Calculated properties

orthorhombic HAlS₂ [Pmn2₁] by HSE06+D3(BJ) (remark: doubtful) => reflectance R at λ = 589 nm 15.56 %, real part of the complex refractive index at 589 nm 2.303, optical constant k at λ = 589 nm 0.000
hexagonal Ni₆Pt₂LaCaB₂ [P6/mmm], +2% biaxial strain parallel to (0001), zero out-of-plane strain by PBEsol => reflectance R at λ = 589 nm 58.21 %, real part of the complex refractive index at 589 nm 3.313, optical constant k at λ = 589 nm 3.620, real part of the complex refractive index at 193 nm 1.412, optical constant k at λ = 193 nm 1.757
tetragonal Mn₂WGe [P4/mmm], under biaxial strain of +2.25% in the (001) plane by SCAN => reflectance R at λ = 589 nm 63.85 %, real part of the complex refractive index at 589 nm 4.730, optical constant k at λ = 589 nm 4.417, real part of the complex refractive index at 193 nm 1.605, optical constant k at λ = 193 nm 3.070
Pd4Cu2InGa [I4/mmm] by OFR2 => reflectance R at λ = 589 nm 61.43 %, real part of the complex refractive index at 589 nm 2.476, optical constant k at λ = 589 nm 3.687, real part of the complex refractive index at 193 nm 1.422, optical constant k at λ = 193 nm 1.685
Li5AgSe4 [C2/m] by r²SCAN => reflectance R at λ = 589 nm 21.01 %, real part of the complex refractive index at 589 nm 1.385, optical constant k at λ = 589 nm 1.151, real part of the complex refractive index at 193 nm 2.230, optical constant k at λ = 193 nm 1.091
monoclinic FeNbTa₂Zr₂ [C2/m] by v2-sregTM => reflectance R at λ = 589 nm 65.81 %, real part of the complex refractive index at 589 nm 3.502, optical constant k at λ = 589 nm 4.550, real part of the complex refractive index at 193 nm 1.280, optical constant k at λ = 193 nm 2.542
CuAl2-type FeGe₂, uniaxial [001] strain of -0.75% by PBEsol => reflectance R at λ = 589 nm 49.90 %, real part of the complex refractive index at 589 nm 3.797, optical constant k at λ = 589 nm 2.703, real part of the complex refractive index at 193 nm 1.207, optical constant k at λ = 193 nm 3.091
orthorhombic Al₃TaTi₂ [Cmmm], uniaxial [100] strain of -2.4% by PBEsol => reflectance R at λ = 589 nm 51.97 %, real part of the complex refractive index at 589 nm 3.135, optical constant k at λ = 589 nm 3.002, real part of the complex refractive index at 193 nm 1.950, optical constant k at λ = 193 nm 2.787
GeOTe [P21/m] by rev-vdW-DF2 => reflectance R at λ = 589 nm 41.76 %, real part of the complex refractive index at 589 nm 2.709, optical constant k at λ = 589 nm 2.202, real part of the complex refractive index at 193 nm 1.445, optical constant k at λ = 193 nm 1.982
Nb2MoWSe8 [Pm] by rev-vdW-DF2 => reflectance R at λ = 589 nm 40.53 %, real part of the complex refractive index at 589 nm 4.330, optical constant k at λ = 589 nm 0.848, real part of the complex refractive index at 193 nm 1.368, optical constant k at λ = 193 nm 2.238
monoclinic CuAgO₂ [P2₁/c] by r²SCAN => reflectance R at λ = 589 nm 47.18 %, real part of the complex refractive index at 589 nm 2.711, optical constant k at λ = 589 nm 2.599, real part of the complex refractive index at 193 nm 1.512, optical constant k at λ = 193 nm 1.154
tetragonal AlSb₂GaN₄ [I4̄] by PBEsol => reflectance R at λ = 589 nm 34.54 %, real part of the complex refractive index at 589 nm 1.693, optical constant k at λ = 589 nm 1.759, real part of the complex refractive index at 193 nm 1.606, optical constant k at λ = 193 nm 1.905
VNi2Si [P21/m], at 15 GPa by r²SCAN => reflectance R at λ = 589 nm 57.17 %, real part of the complex refractive index at 589 nm 3.634, optical constant k at λ = 589 nm 3.530, real part of the complex refractive index at 193 nm 1.829, optical constant k at λ = 193 nm 1.990
monoclinic As₂S₃ [P2₁/m] by SOGGA11 => reflectance R at λ = 589 nm 50.23 %, real part of the complex refractive index at 193 nm 1.411, optical constant k at λ = 193 nm 1.798 [experimental value: As2S3 (amorphous): refractive index 2.4 (at 2000 nm)]
Pb3Sn3S2Te4 [P4mm] by PBEsol => reflectance R at λ = 589 nm 65.28 %, real part of the complex refractive index at 589 nm 4.550, optical constant k at λ = 589 nm 4.649, real part of the complex refractive index at 193 nm 1.293, optical constant k at λ = 193 nm 1.815
orthorhombic Al₈Ni₂PtIrW₄ [Fmm2] by PBEsol => reflectance R at λ = 589 nm 57.05 %, real part of the complex refractive index at 589 nm 3.318, real part of the complex refractive index at 193 nm 1.983, optical constant k at λ = 193 nm 2.277
monoclinic YLaRb₂O₄ [P2/m] by HSE06+BSE => reflectance R at λ = 589 nm 10.24 %, real part of the complex refractive index at 589 nm 1.941
orthorhombic PbPd [Pnma] by MN15-L => reflectance R at λ = 589 nm 68.40 %, real part of the complex refractive index at 589 nm 2.230, optical constant k at λ = 589 nm 4.218, real part of the complex refractive index at 193 nm 1.004, optical constant k at λ = 193 nm 1.858
tetragonal PbCdSeTe [P4/nmm], at a pressure of 4 GPa by PBEsol (remark: doubtful) => reflectance R at λ = 589 nm 58.36 %, real part of the complex refractive index at 589 nm 5.131
In5AlP3Sb3 [P3m1] by SCAN+rVV10 => reflectance R at λ = 589 nm 39.02 %, real part of the complex refractive index at 589 nm 4.101, optical constant k at λ = 589 nm 0.940, real part of the complex refractive index at 193 nm 1.004, optical constant k at λ = 193 nm 2.348
tetragonal NiNb [P4/mmm] by PBEsol => reflectance R at λ = 589 nm 61.13 %, real part of the complex refractive index at 589 nm 2.254, optical constant k at λ = 589 nm 3.551, real part of the complex refractive index at 193 nm 1.016, optical constant k at λ = 193 nm 2.585
trigonal Si₂Te₃ [P3̄1m] by rev-vdW-DF2 => reflectance R at λ = 589 nm 46.05 %, real part of the complex refractive index at 589 nm 4.487, optical constant k at λ = 589 nm 1.778, real part of the complex refractive index at 193 nm 0.937, optical constant k at λ = 193 nm 2.253
hexagonal AlZnNb₄C₂ [P6̄m2] by MN15-L => reflectance R at λ = 589 nm 42.66 %, real part of the complex refractive index at 589 nm 3.172, optical constant k at λ = 589 nm 2.173, real part of the complex refractive index at 193 nm 2.173, optical constant k at λ = 193 nm 2.217
cubic AuGeSb [F4̄3m] by PBEsol => reflectance R at λ = 589 nm 65.71 %, real part of the complex refractive index at 589 nm 3.083, optical constant k at λ = 589 nm 4.393, optical constant k at λ = 193 nm 2.257